Computed values

When layered hexagonal (held flat) ZnO with Cd on 8.33% of the cation sites (clamped to the wurtzite phase's (0001) plane at +2% biaxial strain, one quasi-random Zn44Cd4O48 cell) is calculated with DFT-r2SCAN (remark: not checked against measurements), the ΔE relative to the wurtzite film is 150.7 meV per formula unit.

We ran DFT (LDA) on layered hexagonal (held flat) GaN with Ca on 8.33% of the cation sites and Hf on 8.33% of the cation sites (clamped to the wurtzite phase's (0001) plane at -2% biaxial strain, one quasi-random Ga40Ca4Hf4N48 cell) (remark: not checked against measurements) and found that its ΔE relative to the wurtzite film is 540.3 meV per formula unit.